Computed values

| compound | space group | case | method | remark | result |
|---|---|---|---|---|---|
| NaO4TaTl2 | #8 | - | HSE06 | - | computed direct band gap 4.047 eV |
| RbCd4P2As | R-3m | - | r2SCAN | - | cell length a 4.408 Å; length of lattice vector c 37.14 Å; calculated density 5.357 g/cm3; average nearest-neighbor distance ⟨d_NN⟩ 2.727 Å; minimum distance from P to its nearest neighbors 2.581 Å; longest P–neighbour distance in the first coordination sphere 2.584 Å |
| gold(I) nitride (Au3N) | #221 | - | LDA | without LO-TO splitting | highest optical phonon frequency at Γ 480 cm-1 |
| AlSnTe3 | P-31m | +2% biaxial strain in the (0001) plane | HSE06 | - | computed electronic band gap 0.8 eV |